DFT results

We ran HSE06 on r²SCAN geometries on interstitial Li at the perfect basal screw dislocation in AlN (P63mc) (Burgers vector 1/3⟨11-20⟩, line along ⟨11-20⟩, core structure: shuffle set, in the middle of a six-membered ring, one defect per 12.4 Å of line) (remark: the same calculation in r2SCAN missed its lab check in Si) and found that its binding energy to the dislocation in charge state +1 (positive = attractive) is 0.23 eV.

When H_i in a-In-Ge-O (In:Ge = 5:1) (mean over samples, E_F = E_CBM, vs. ½H₂) is calculated with DD-PBE0 (remark: a learned potential made the glass; the activation energy is too high, to judge by measurements on In-Ga-Zn oxides), the E_form,min + E_mig (long-range), charge +1 is 0.11 eV.

When Ge_P in InAlP₂ (#115) is calculated with DD-RSH-CAM (remark: this method missed its lab check), the trap level E_t − E_v (+1/0) is 0.36 eV, the trap depth E_c − E_t (+1/0) is 2.01 eV, the trap level E_t − E_v (0/−1) is 0.77 eV and the trap depth E_c − E_t (0/−1) is 1.61 eV.

When the band of the Si-O stretch of OH bonded to Si (one mode per cell) at the reacting site after the step O-HfCl(OH)2* + H2O → O-Hf(OH)3* + HCl (earlier: HfCl4 binds at O-H and loses Cl as HCl, then H2O replaces the grafted group's Cl with OH, releasing HCl (twice)) on α-cristobalite SiO₂(101) surface with 4.9 single silanol groups per nm² (1.6 nm² supercell) is calculated with rev-vdW-DF2 (remark: not checked against measurements; the product may have lower forms), the IR intensity per cell from the dynamic dipole normal to the surface is 51 km/mol.

When isolated scandium adatom on an unsupported 2H-MoTe₂ monolayer is calculated with r²SCAN+rVV10 (remark: such values missed their lab check), the trap level E_t − E_v (+2/+1) is -0.09 eV, the trap depth E_c − E_t (+2/+1) is 1.26 eV and the ε(+2/+1) − E_vac is -5.16 eV.

We ran r²SCAN-D4/SMD//B3LYP-D4 with no outer waters on the aqueous conversion of [Zn(C10H13N2O8)]⁻ (distorted octahedral, singlet, ligand bound by 2 amine N and 4 carboxyl O, protonated at carboxyl O) to [Zn(C10H13N2O8)(H2O)]⁻ (octahedral, singlet, ligand bound by 2 amine N and 3 carboxyl O, protonated at carboxyl O) (balanced by liquid water; ligand, in any protonation state: ethylenediaminetetraacetate) (remark: not checked against measurements) and found that its standard ΔG at 25 °C is 11.6 kJ/mol.

When the reaction Cu(P(CH3)3)(acac)* → Cu(P(CH3)3)* + acac* on Al-terminated θ-CuAl2(001) precovered with 5.5 CH3 per nm² (1.83 nm² cell, acac: acetylacetonate) is calculated with r²SCAN+rVV10//rev-vdW-DF2 (remark: the same calculation in rev-vdW-DF2 missed its lab check on clean surfaces' barriers; the surface itself rearranges; the layer rearranges into a higher form than its reference, and a lower one may exist; it may split as it lands; only an estimate, as no saddle converged), the E_TS − E_IS, with the adsorbed reactant as initial state is 0.25 eV.

We ran DD-r²SCAN on the B_Si-Si_N complex in β-silicon nitride (3-fold Si-coordinated N site, mean distance 1.73 Å, total magnetic moment 0 μB for q = +2 and 1 μB for q = +1) (remark: such values missed their lab check) and found that its 0 K emission peak width (FWHM) for capture of a CBM electron by the +2 charge state is 0.64 eV and its free-to-bound emission linewidth at 0 K (hole capture in charge state +1) is 0.54 eV.

We ran r²SCAN+rVV10 on a 6-atom Mn nanocluster on the clean (101̄0) face of wurtzite-type ZnO (lowest total energy among the structures sampled, no cluster-surface reaction) (remark: this method missed its lab check; a larger cell may hold a lower, longer shape) and found that its average binding energy per atom of the supported cluster, free-atom reference (positive = bound) is 2.61 eV.

We ran optB88-vdW on rev-vdW-DF2 geometries on an ordered monolayer of the thiol C7H8S (R-SH → RS* + H*, R = benzyl, H* on a surface anion) on adsorbate-free rutile-type SnO₂(110) (coverage 4.66 molecules nm⁻², 2 per surface cell) (remark: not checked against measurements; sensitive to the slab's thickness) and found that its average reaction energy per adsorbate (uncoated surface and gas as reference, negative = favourable) is -1.85 eV.

We ran DFT-r2SCAN on S_As in Al₈SbAs₇ (#216) (ordered alloy, 24g site, 4 Al neighbours at a mean 2.47 Å) and found that its QTAIM charge of the S atom with the defect in the +1 charge state is -1.66 e.

We ran DFT-PBEsol on a SnS-type SnGeSeTe monolayer with Ge and Se on top and Sn and Te on the bottom (in a form that is relaxed from a start with the two planes slid opposite ways, and the metals close together between the chalcogens, on the polar form's lattice) (remark: not checked against measurements; the gap closes away from the polar form, so it's sensitive to the k-mesh) and found that its total-energy difference E − E(polar) is -66.27 meV per 4-atom cell.

When C on O's site next to La on Zr's site in monoclinic ZrO2 (P21/c) (charge +3, on the O site with 3 Zr at 2.05 to 2.16 Å, atom: C with 2 O at 1.31 to 1.32 Å and 2 Zr at 2.47 to 2.62 Å, part of the defect) is calculated with HSE06 ΔSCF on r²SCAN geometries (remark: such values missed their lab check), the C 1s BE shift referenced to the C_i defect with charge +4 is -3.35 eV.

We ran r²SCAN+rVV10 + SOC on fluorine occupying one sulfur site in a single layer of 2H-MoS₂ in vacuum with both in-plane lattice constants expanded by 2% (remark: such values missed their lab check) and found that its trap level E_t − E_v (+1/0) is 0.60 eV, its trap depth E_c − E_t (+1/0) is 0.69 eV and its ε(+1/0) − E_vac is -5.41 eV.

We ran DFT-HSE06 on the Hf_Al-Hᵢ complex in theta-aluminum oxide (most favourable atomic arrangement for each defect charge) (remark: not checked against measurements) and found that its ΔE_f (q = 0) at a hydrostatic volume change ΔV/V_0 = -1.5% is 271 meV, its ΔE_f (q = 0) at a hydrostatic volume change ΔV/V_0 = +1.5% is -262 meV, its strain-induced shift in formation energy under -2% in-plane biaxial strain on (001), charge state q = 0 is 668 meV, its strain-induced shift in formation energy under +2% in-plane biaxial strain on (001), charge state q = 0 is -622 meV, its ΔE^f (q = 0, σ ∥ [100], ε = -1%) is 104 meV and its ΔE^f (q = 0, σ ∥ [100], ε = +1%) is -98 meV.

When aluminum-doped α-Ga₂O₃ (R-3c), 6.25% Ga-site substitution, 2.6×10²¹ cm⁻³ (periodic neutral impurities, r2SCAN lattice of the undoped host, spin-orbit coupling neglected) is calculated with LAK on r²SCAN geometries (remark: not checked against measurements), the number of free charge carriers in the host bands per impurity atom is 0.00.